Calculated properties

DFT-r2SCAN run on SrLaAgSi3 (Fmmm) (remark: metallic, and in good metals electrons carry most of the heat) finished: electronic thermal conductivity by Wiedemann Franz at 300 K = 9.4 W/(m K), bulk over shear modulus = 1.47, longitudinal sound speed = 5.32 km/s, transverse sound speed = 3.18 km/s, mean sound speed = 3.52 km/s, Debye temperature = 367 K, minimum lattice thermal conductivity = 0.80 W/(m K)
DFT-r2SCAN run on A15 PtV3 (No. 223) finished: log moment slope with log volume = 5.63, hydrostatic bulk modulus = 214 GPa
r2SCAN+rVV10 run on monoclinic rubidium sodium cerium selenide (Rb2Na2CeSe4) (No. 12) finished: hole mass (along b) = 1.8 m_e, hole mass (at 5° from a) = 3.9 m_e, hole mass (at 5° from the normal to the ab plane) = 14 m_e
DFT-r2SCAN run on HfZr2Fe4As4 (Pm) finished: states at Fermi level with spin-orbit coupling = 0.28 per eV per atom